DFT results

Crystal; Symmetry; System; Theory; Remark; Result
clean Mo(110); -; band of the symmetric Mo-Si stretch of SiH bonded to four Mo (one mode per cell) at the reacting site after the step SiH3* → SiH2* + H* (earlier: SiH4 dissociates at its bond to H), 1.1 nm² supercell; PBEsol; "not checked against measurements; the product may have lower forms"; infrared intensity (per cell, field normal to the surface) 1.4 km/mol
initially bare rutile SnO2(110) surface at HF coverage of 3.1 nm⁻²; -; reaction HF(g) → HF(surface, split or whole), surface unit cell of 1.29 nm²; RPBE//r2SCAN+rVV10; "not checked against measurements; sensitive to the slab's thickness"; "mean reaction energy (from zero up to this coverage) -1.40 eV; mean reaction energy (from 2.3 per nm² up to this coverage) -1.16 eV"
the aqueous cleavage of the Si-Si bond of Si(SiH3)F2-SiH3 (a cluster model of silicon) by OH⁻; -; 2 further explicit waters, etchant at 1 mol/L, associative path; ωB97M-V/C-PCM//B3LYP-D4; this method missed its lab check; "Gibbs energy barrier at 25 °C (largest rise from the reactants or any minimum reached first) 40.5 kJ/mol; log10 of the Eyring rate per bond in s⁻¹ (25 °C, 1 mol/L of etchant) 5.7"
dimerized (100) face of Si0.5Ge0.5, each dimer carrying OH on its silicon atom and H on its germanium atom, with the OH groups zigzagging from side to side along the row; -; "surface Si atom (bonded to Si and 2 Ge, and to C of the adsorbate; 1.5 Å below the adsorbate-free surface's top heavy atom) beside reacted AlMe3 (split into C2H7AlO (with OH from the slab, with no bond to the surface) and CH3 (on Si)), adsorbed at an areal density of 0.82/nm²"; r2SCAN+rVV10; "one random arrangement of the alloy; other products may be lower"; "bond length Si-Si 2.35 Å; shortest bond length Si-Ge 2.39 Å; longest bond length Si-Ge 2.45 Å; bond length Si-C (to the adsorbate) 1.89 Å"
Ru(cod)(CO)3 adsorbed on Ru(0001) precovered with 7.5 O per nm²; -; 1.59 nm² cell, cod: 1,5-cyclooctadiene; optB88-vdW//rev-vdW-DF2; "the same calculation in rev-vdW-DF2 missed its lab check on clean surfaces; a ligand is bound by another atom than usual"; "adsorption energy (negative if bound) -2.82 eV; change in adsorption energy from the clean surface (positive if weaker) 1.12 eV"
non-crystalline In-Ga oxide of metal composition In:Ga = 2:1; -; "In atom (bonded to 6 O; 3.78 Å from the defect) at an O vacancy (charge +2; the missing O was bonded to 3 In; nearest metals In at 1.8 Å, In at 2.1 Å, In at 2.5 Å, In at 3.3 Å and Ga at 3.3 Å)"; r2SCAN; "such values missed their lab check, which had only other elements; a learned potential made the glass; includes a lasting rearrangement of the glass; the sign means little, as η is near 1"; "quadrupole coupling C_Q of ¹¹⁵In -112 MHz; field-gradient asymmetry η 0.98"
GaF3(01-12) at its sixfold site; -; top Ga atom (originally bonded to 6 F) carrying 3 hfac (the surface has 3 F fewer), 2.01 nm² cell; r2SCAN+rVV10; a state may be metastable; "Bader charge of the Ga atom 2.13 e; total Bader charge of the ligands -1.97 e; outward displacement of the Ga atom 3.43 Å; length of the Ga atom's shortest bond to the surface 1.94 Å; number of the Ga atom's remaining bonds to the surface 1"
CoF2(110) slab; -; reaction Co* + F* + Sn(acac)2(g) → Co(acac)* + SnF(acac)(g) at a top Co atom (originally bonded to 5 F), surface unit cell of 1.25 nm²; HSE06-D3(BJ)//r2SCAN+rVV10; not checked against measurements; reaction energy of the ligand's uptake -0.78 eV
TaN; P-62m, #189; ε structure, uniaxial tensile stress in the [2-1-10] direction; r2SCAN; -; "transverse strain (along [0001], at 1% tensile strain) -0.2 %; transverse strain (along [0001], at 2.5% tensile strain) -0.4 %; transverse strain (along [0001], at 5% tensile strain) -0.7 %; transverse strain (along [0001], at 7.5% tensile strain) -1.0 %; transverse strain (along [0001], at 10% tensile strain) -1.3 %; transverse strain (along [0001], at 12.5% tensile strain) -1.5 %"
regular O atom (as a self-trapping site) near the interface of SiO2 on the polar faces of 4H-SiC (model 3); -; 1.1 Å into the amorphous SiO2 from interface 1, the Si face, (0001), of 4H-SiC against SiO2, at a site bonded to 2 Si, Fermi level at the VBM of 4H-SiC; HSE06; "one site in one model; not checked against measurements"; formation energy from the neutral site as built (charge 0) 0.00 eV
non-crystalline In-Zn oxide of metal composition In:Zn = 1:1; -; "O atom (neighbours In at 2.07 Å (which has 5 O), In at 2.21 Å (6 O), In at 2.26 Å (6 O), In at 2.51 Å (5 O); 2.67 Å from the defect) at an O vacancy (charge 0; the missing O was bonded to 4 In; nearest metals In at 1.4 Å, In at 2.0 Å, In at 2.4 Å, In at 2.5 Å and Zn at 3.3 Å), 1 eV broadening, energies calibrated against the measured ZnO peak"; r2SCAN with half a core hole; "not checked against measurements; a learned potential made the glass"; "peak cross-section of the O K-edge absorption (1st of 3 peaks) 0.88 Mb; peak cross-section of the O K-edge absorption (2nd of 3 peaks) 0.98 Mb; peak cross-section of the O K-edge absorption (3rd of 3 peaks) 0.45 Mb"
isolated Sb adatom at the B-type step (triangular microfacet) on Au(111); -; -; PBEsol; not checked against measurements; adsorption energy at the step's foot, from the free atom (negative if bound) -4.084 eV